PBEsol gives ordered Ga$_{0.625}$Al$_{0.375}$Sb$_{0.5}$As$_{0.5}$ (Amm2) a lowest optical phonon at the zone centre (negative if imaginary) of 47.10 cm⁻¹.
PET-OMat-S (machine-learned potential) predicts that trigonal LaScN2 (P3m1) has a formation energy of -1.50 eV/atom.
r2SCAN+D3(BJ) predicts that PCl3 (P63) (at 1.5 GPa) has a volume of 25.7 Å³/atom.
rVV10 gives Pt$_3$Se$_4$Te$_2$ (P3m1) (ε_[11-20] = +0.8%, uniaxial) a density of states within about 0.2 eV of the Fermi level of 0.352 states/eV per atom, an energy relative to the unstrained cell of 0.495 meV/atom and a uniaxial stress, positive in tension of 0.835 GPa.
PET-OMAD-S (machine-learned potential) predicts that CdSnPAs (I2$_1$2$_1$2$_1$) ((100) biaxial strain, ε = -2%) has an energy relative to the unstrained cell of 5.085 meV/atom and a mean in-plane stress, positive in tension of -1.562 GPa.
PBEsol predicts that MnRhPtAl (F-43m) (remark: without LO-TO splitting) has a highest zone-center phonon of 288 cm-1.
PBEsol predicts that Mo2Sn3Pb (Fmm2) has a volume of 20.8 Å³/atom.
HSE06 gives Mg2Y2CuAu3 (I4mm) a bulk modulus of 76 GPa.
PET-OMAD-S (machine-learned potential) gives CsAuCdSe$_2$ (Cmme) ((001) biaxial strain, ε = -1.5%) an energy relative to the unstrained cell of 1.097 meV/atom and a mean in-plane stress, positive in tension of -0.402 GPa.
HSE06 gives CoSi (Pnma) ((001) biaxial strain, ε = +2.4%) a volume of 11.5 Å³/atom.
r2SCAN gives Si$_2$SeO$_3$ (C2) a formation energy of -2.33 eV/atom.
r2SCAN+D3(BJ) predicts that WVSe$_3$Te (P3m1) (same cell size and shape as WMoSe$_3$Te) has a magnetic moment of 0.17 μB/atom.
PBEsol predicts that TiRuPtAl (P4mm) has an elastic constant C13 of 145.4 GPa, an elastic constant C33 of 398.6 GPa, an elastic constant C44 of 92.60 GPa, a Poisson's ratio (Hill average) of 0.325, a longitudinal speed of sound in a polycrystal of 5.547 km/s and a transverse speed of sound in a polycrystal of 2.825 km/s.
PBEsol predicts that ordered Sc$_{0.5}$Ga$_{0.5}$N (P4/nmm) has a volume of 10.4 Å³/atom.
HSE06 predicts that GeSc$_4$STe$_6$ (P-3m1) has a calculated band gap of 0.58 eV.
rVV10 gives ordered BeBr$_{1.5}$I$_{0.5}$ (Cm) (same cell size and shape as Be$_2$Cl$_3$I) a lowest optical phonon at the zone centre (negative if imaginary) of 63.48 cm⁻¹.